First-principles data

Calculations on a sheet of UB2O6 in C2/c, #15 (2 layers thick) with r2SCAN+D3(BJ) (remark: doubtful) yield a hole effective mass mh* harmonically averaged over directions of 5.319 m_e.